DFT results

## tetragonal MoNaCl6 (No. 84)
r²SCAN+U+rVV10 results
total magnetic moment per atom: 0.0 μB/atom

## monoclinic Cu2CsAtCl2 (No. 11)
r²SCAN+rVV10 results
average Bader volume of Cs: 36.7 Å³
average Bader volume of Cu: 13.8 Å³
average Bader volume of At: 45.2 Å³
average Bader volume of Cl: 29.5 Å³

## tetragonal Sr4SbP2 (No. 122)
r²SCAN+rVV10 results
Sb 5s PDOS per atom integrated over occupied states: 1.8
occupied Sb 5s band center relative to the Fermi level: -7.96 eV
Sb 5p PDOS per atom integrated over occupied states: 4.7
occupied Sb 5p band center relative to the Fermi level: -0.98 eV
P 3p PDOS per atom integrated over occupied states: 4.8
occupied P 3p band center relative to the Fermi level: -0.91 eV

## TiPd6Au2 (Fmmm)
r²SCAN results
average Bader volume of Ti: 9.4 Å³
average Bader volume of Pd: 15.7 Å³
average Bader volume of Au: 17.5 Å³

## Y2GeTaN5 (Cmc21)
r²SCAN results
electron effective mass m*: 0.41 m_e

## rhombohedral NbZnSr2O6 (No. 148)
r²SCAN results
magnetic moment on the zinc atom: 0.15 μB
magnetic moment on the oxygen atom: 0.14 μB

## monoclinic VO2 (No. 15)
r²SCAN+U results
V 3d PDOS per atom integrated over occupied states: 2.9
occupied V 3d band centre relative to the VBM: -3.77 eV
O 2p PDOS per atom integrated over occupied states: 4.8
occupied O 2p band centre relative to the VBM: -4.08 eV

## KMoP2O7 (P21/c)
r²SCAN+U results
mean Mo spin magnetic moment including the spin polarization it induces: 3 μB

## orthorhombic CuC5O2N2H3Br (No. 26)
HSE results
size of the largest magnetic moment inside any copper atomic sphere: 0.79 μB

## monoclinic NbOIBrCl (No. 5)
r²SCAN+rVV10 results
calculated direct band gap: 1.53 eV
calculated E_gap with SO coupling: 1.43 eV

## tetragonal Zr2Mg4Sc (No. 139)
r²SCAN results
ρλ product along the least favorable axis: 28.9 ×10⁻¹⁶ Ω m²
spin polarization of the current: -2 %

## orthorhombic TaCr2Ba3O9 (No. 40)
r²SCAN+U results
elastic modulus c44: 88.1 GPa
elastic modulus c55: 75.3 GPa
elastic modulus c66: 76.1 GPa